Simulation summary

Calculations on the reaction Ru(EtCp)(dmpd)* → Ru(dmpd)* + (EtCp)* on Ru(0001) precovered with 7.5 CO per nm² (1.59 nm² cell, dmpd: 2,4-dimethylpentadienyl) with r2SCAN+rVV10//rev-vdW-DF2 (remark: the same calculation in rev-vdW-DF2 missed its lab check on clean surfaces' barriers; a lower path may have been missed; the saddle is mainly another motion than the bond's breaking) yield an activation energy (E$_a$) relative to the adsorbed reactant state of 0.93 eV.

Calculations on the reaction TiCpCl3* → Ti(cyclo[CCHCHCHCH])Cl3* + H* on Al-terminated Al3Ti(110) precovered with 7.1 CH3 per nm² (1.4 nm² cell) with r2SCAN+rVV10//rev-vdW-DF2 (remark: the same calculation in rev-vdW-DF2 missed its lab check on clean surfaces' barriers; an adsorbed state may be short-lived; the layer has a lower arrangement that the search missed; the search may have missed a lower arrangement of the layer; the layer is metastable) yield an activation energy (E$_a$) relative to the adsorbed reactant state of 2.13 eV.

With rev-vdW-DF2, we obtain for Si$_3$H$_8$* → SiH$_3$SiHSiH$_3$* + H* on NiSi$_2$(111), Si-terminated, 7.8 CO nm⁻² precoverage (1.15 nm² cell) (remark: this method missed its lab check on clean surfaces' barriers; the surface itself rearranges; the layer rearranges into a lower form than its reference; an adsorbed state may be short-lived; the layer has a lower arrangement that the search missed; counts from the reactant's rearranged layer; the top may be too high, as its layer is in a higher form than the reactant's; the layer is metastable) an activation energy (E$_a$) relative to the adsorbed reactant state of 0.59 eV.

Calculations on the reaction CH2NH* → CHNH* + H* on Al-terminated D023-ZrAl3(110) with optB88-vdW//rev-vdW-DF2 (remark: the same calculation in rev-vdW-DF2 missed its lab check) yield an activation energy (E$_a$) relative to the adsorbed reactant state of 0.82 eV and a transition-state level on the energy profile, with the gas-phase reactant as zero of -1.01 eV.

Calculations on the dissociation of adsorbed Ta(CH$_3$)$_2$(NH$_2$)Cl$_2$ to adsorbed Ta(CH$_3$)(NH$_2$)Cl$_2$ and CH$_3$ on N-terminated ε-TaN(10$\bar{1}$1) with r2SCAN+rVV10//rev-vdW-DF2 (remark: the same calculation in rev-vdW-DF2 missed its lab check; a bond is so stretched that an adsorbate may be little more than its pieces) yield an activation energy (E$_a$) relative to the adsorbed reactant state of 0.26 eV.

With RPBE//rev-vdW-DF2, we obtain for the reaction Ir(MeCp)(cod)* → Ir(MeCp)* + cod* on Ir(111) precovered with 3.7 NH per nm² (1.61 nm² cell, cod: 1,5-cyclooctadiene) (remark: the layer has a lower arrangement that the search missed; the layer rearranges into a higher form than its reference, and a lower one may exist; the search may have missed a lower arrangement of the layer; the path may rise further; only an estimate, as no saddle converged; the reactant is unbound in this method, so this means little) an activation energy (E$_a$) relative to the adsorbed reactant state of 2.53 eV.

With RPBE//rev-vdW-DF2, we obtain for CH$_3$CH(CH$_3$)CH$_3$* → CH$_3$CH(CH$_2$)CH$_3$* + H* on the Al-terminated NiAl(100) surface (remark: the reactant is unbound in this method, so this means little) an activation energy (E$_a$) relative to the adsorbed reactant state of 1.20 eV.

Calculations on the reaction Al(EtCp)Cl* → Al(EtCp)* + Cl* on Al-terminated Ni2Al3(10-11) with rev-vdW-DF2 (remark: this method missed its lab check) yield an activation energy (E$_a$) relative to the adsorbed reactant state of 0.19 eV.

Calculations on SiH$_2$F$_2$* → SiHF$_2$* + H* on the Si-terminated Mo$_5$Si$_3$(110) surface with optB88-vdW//rev-vdW-DF2 (remark: the same calculation in rev-vdW-DF2 missed its lab check; the barrier may be too low, as DFT didn't follow the whole path; it probably has a faster way to split) yield an activation energy (E$_a$) relative to the adsorbed reactant state of 0.03 eV and a transition-state level on the energy profile, with the gas-phase reactant as zero of -1.07 eV.

With RPBE//rev-vdW-DF2, we obtain for MoI$_4$* → MoI$_3$* + I* on Mo(110) already carrying 14.3 × 10¹⁴ Zn adatoms/cm² (1.12 nm² cell) an activation energy (E$_a$) relative to the adsorbed reactant state of 0.28 eV and a transition-state level on the energy profile, with the gas-phase reactant as zero of -0.55 eV.

Calculations on BHOC(CH$_3$)(CHC(CH$_3$)(O))(ads) → BOC(CH$_3$)(CHC(CH$_3$)(O))(ads) + H(ads) on Rh(100) with rev-vdW-DF2 (remark: this method missed its lab check; a bond is so stretched that an adsorbate may be little more than its pieces) yield an activation energy (E$_a$) relative to the adsorbed reactant state of 0.00 eV.

Calculations on the reaction Si2Cl6* → 2 SiCl3* on Si-terminated CoSi2(111) precovered with 3.4 (Cp) per nm² (1.49 nm² cell) with rev-vdW-DF2 (remark: this method missed its lab check on clean surfaces' barriers; the layer rearranges into a higher form than its reference, and a lower one may exist; the search may have missed a lower arrangement of the layer; the barrier may be too low, as DFT didn't follow the whole path; DFT didn't follow the whole path) yield an activation energy (E$_a$) relative to the adsorbed reactant state of 3.00 eV and a transition-state level on the energy profile, with the gas-phase reactant as zero of 2.44 eV.

Calculations on scission of surface-bound Al(CH$_3$)$_3$Cl into surface-bound Al(CH$_3$)$_2$Cl and CH$_3$ on W(110) with optB88-vdW//rev-vdW-DF2 (remark: the same calculation in rev-vdW-DF2 missed its lab check; a bond is so stretched that an adsorbate may be little more than its pieces) yield an activation energy (E$_a$) relative to the adsorbed reactant state of 0.04 eV.

With r2SCAN+rVV10//rev-vdW-DF2, we obtain for the dissociation of adsorbed CHCCCH into adsorbed CHCCC and H on the Al/Ru-terminated RuAl(110) surface (remark: the same calculation in rev-vdW-DF2 missed its lab check; the slab's lower magnetic state isn't used) an activation energy (E$_a$) relative to the adsorbed reactant state of 0.85 eV and a transition-state level on the energy profile, with the gas-phase reactant as zero of -3.74 eV.

Calculations on the reaction Si3H8* → SiH3SiH2SiH2* + H* on Si-terminated MnP-type RhSi(011) (axes b < a < c) precovered with 4.4 CH2CHCH2 per nm² (1.58 nm² cell) with optB88-vdW//rev-vdW-DF2 (remark: the same calculation in rev-vdW-DF2 missed its lab check on clean surfaces' barriers; the layer rearranges into a higher form than its reference, and a lower one may exist) yield an activation energy (E$_a$) relative to the adsorbed reactant state of 1.81 eV and a transition-state level on the energy profile, with the gas-phase reactant as zero of 1.20 eV.

With r2SCAN+rVV10//rev-vdW-DF2, we obtain for the reaction CoO(Cp)* → Co(Cp)* + O* on Co(0001) (remark: the same calculation in rev-vdW-DF2 missed its lab check; its magnetic state may differ from rev-vdW-DF2's) an activation energy (E$_a$) relative to the adsorbed reactant state of 0.55 eV.

Calculations on the reaction Sc(MeCp)3* → Sc(cyclo[C(CH2)CHCHCHCH])(MeCp)2* + H* on Sc/Si-terminated ScSi(010) (axes c < a < b) with rev-vdW-DF2 (remark: this method missed its lab check; an adsorbed state has a lower form, perhaps behind a barrier) yield an activation energy (E$_a$) relative to the adsorbed reactant state of 0.87 eV.

With optB88-vdW//rev-vdW-DF2, we obtain for the reaction Hf(CH3)2Cp2* → Hf(CH2)(CH3)Cp2* + H* on Si-terminated HfSi(210) (axes b < c < a) (remark: the same calculation in rev-vdW-DF2 missed its lab check) an activation energy (E$_a$) relative to the adsorbed reactant state of 1.01 eV and a transition-state level on the energy profile, with the gas-phase reactant as zero of -0.36 eV.

With RPBE//rev-vdW-DF2, we obtain for the reaction C6H6* → cyclo[CCHCHCHCHCH]* + H* on Ru/Si-terminated CsCl-type RuSi(110) precovered with 14.4 Si per nm² (0.97 nm² cell) (remark: the reactant is unbound in this method, so this means little) an activation energy (E$_a$) relative to the adsorbed reactant state of 1.32 eV.

With RPBE//rev-vdW-DF2, we obtain for the reaction SiHCl3* → SiCl3* + H* on Si-terminated PtSi(011) (axes b < a < c) precovered with 3.8 CH3 per nm² (1.58 nm² cell) (remark: the reactant is unbound in this method, so this means little) an activation energy (E$_a$) relative to the adsorbed reactant state of 0.25 eV.

Calculations on the reaction Ni(dmap)2* → Ni(CH3N(CH3)CH2C(CH3)O)(dmap)* + H* on Ni/Si-terminated NiSi(111) (dmap: 1-dimethylamino-2-propoxide) with optB88-vdW//rev-vdW-DF2 (remark: the same calculation in rev-vdW-DF2 missed its lab check) yield an activation energy (E$_a$) relative to the adsorbed reactant state of 1.97 eV and a transition-state level on the energy profile, with the gas-phase reactant as zero of -2.90 eV.

With RPBE//rev-vdW-DF2, we obtain for the reaction NH* → H* + N* on Al/Cu-terminated θ-CuAl2(101) an activation energy (E$_a$) relative to the adsorbed reactant state of 1.48 eV.

With rev-vdW-DF2, we obtain for the dissociation step Mo(NH$_3$)(CO)$_6$(ad) → Mo(NH$_3$)(CO)$_5$(ad) + CO(ad) on β-Mo$_2$N(001) with mixed Mo/N termination (remark: this method missed its lab check; the path may rise further; only an estimate, as no saddle converged) an activation energy (E$_a$) relative to the adsorbed reactant state of 0.01 eV.

With optB88-vdW//rev-vdW-DF2, we obtain for the reaction HfHCp(NH)Cl* → HfHCpCl* + NH* on Hf/N-terminated HfN(100) (remark: the same calculation in rev-vdW-DF2 missed its lab check) an activation energy (E$_a$) relative to the adsorbed reactant state of 1.69 eV.

With RPBE//rev-vdW-DF2, we obtain for the reaction SiHCl3* → SiCl3* + H* on Si-terminated C54-TiSi2(111) precovered with 3.9 (Cp) per nm² (1.82 nm² cell) (remark: the layer has a lower arrangement that the search missed; DFT didn't follow the whole path; the saddle is mainly another motion than the bond's breaking; the reactant is unbound in this method, so this means little) an activation energy (E$_a$) relative to the adsorbed reactant state of 2.25 eV.

Calculations on the reaction Si$_2$Cl$_6$* → 2 SiCl$_3$* on Si-terminated TaSi$_2$(10$\bar{1}$2) precovered with 11.8 Si per nm² (1.53 nm² cell) with rev-vdW-DF2 (remark: this method missed its lab check on clean surfaces' barriers) yield an activation energy (E$_a$) relative to the adsorbed reactant state of 1.46 eV, a transition-state level on the energy profile, with the gas-phase reactant as zero of 0.78 eV and a transition-state energy relative to that on the clean surface, both referenced to the gas phase of 0.70 eV.

Calculations on the reaction Ni(CH2CHCH2)(Cp)* → Ni(cyclo[CCHCHCHCH])(CH2CHCH2)* + H* on Ni-terminated δ-Ni2Si(100) (axes b < a < c) with r2SCAN+rVV10//rev-vdW-DF2 (remark: the same calculation in rev-vdW-DF2 missed its lab check; an adsorbate's ring lies on the surface, and has nearly left its metal; close to its periodic image, so may depend on the cell's size; the barrier may be too low, as DFT didn't follow the whole path) yield an activation energy (E$_a$) relative to the adsorbed reactant state of 1.39 eV.

Calculations on the reaction SiH3Cl* → SiH3* + Cl* on Si-terminated IrSi(011) (axes b < a < c) precovered with 8.9 Cl per nm² (1.57 nm² cell) with r2SCAN+rVV10//rev-vdW-DF2 (remark: the same calculation in rev-vdW-DF2 missed its lab check on clean surfaces' barriers; the layer rearranges into a higher form than its reference, and a lower one may exist) yield an activation energy (E$_a$) relative to the adsorbed reactant state of 2.18 eV, an E$_{TS}$ − E(separately adsorbed products) of 2.90 eV and a transition-state level on the energy profile, with the gas-phase reactant as zero of 1.86 eV.

With r2SCAN+rVV10//rev-vdW-DF2, we obtain for the reaction Co(CO)4* → Co(CO)3* + CO* on Co/Si-terminated CoSi(100) precovered with 13.7 Si per nm² (1.17 nm² cell) (remark: the same calculation in rev-vdW-DF2 missed its lab check on clean surfaces' barriers; the surface itself rearranges; the saddle has no imaginary mode on a rigid slab; the slab's lower magnetic state isn't used) an activation energy (E$_a$) relative to the adsorbed reactant state of 0.30 eV.

Calculations on the reaction AlClI* → AlCl* + I* on Al/Cu-terminated η2-CuAl(001) (axes b < c < a) with optB88-vdW//rev-vdW-DF2 (remark: the same calculation in rev-vdW-DF2 missed its lab check) yield an activation energy (E$_a$) relative to the adsorbed reactant state of 0.24 eV.